DFT results

DFT-r2SCAN predicts that ZrAgSn₂ in P4/nmm has an Ag–Sn nearest-neighbor distance of 2.86 Å, a Sn–Sn nearest-neighbor distance of 2.95 Å and a Zr–Sn nearest-neighbor distance of 3.03 Å.

r²SCAN+U+rVV10 gives K₂NiCl₄ in I4/mmm a G-modulus of 13.6 GPa, a Young's modulus E of 35.6 GPa, a Poisson's ratio (μ) of 0.30, a ρ of 2.64 g cm⁻³, an inverse volume compressibility of 30.2 GPa and an A^U of 1.3.

DFT-r2SCAN gives Ta₃GeB₂ in P6₃/mmc a Ge-site Vzz of -14.2 ×10²¹ V/m², an EFG asymmetry parameter η at the Ge site of 0.00, a Ge quadrupolar coupling magnitude of 67.2 MHz, a highest zero-field quadrupole resonance frequency of the Ge nuclei of 11.2 MHz, a B-site Vzz of 0.07 ×10²¹ V/m² and an EFG asymmetry parameter η at the B site of 0.00.

DFT-r2SCAN predicts that Ca₂RhPt₃Sn₄ in P-4m2 has an electron occupation of the 5p subshell per tin atom of 2.9 and an occupied Sn 5p band center relative to the Fermi level of -3.53 eV.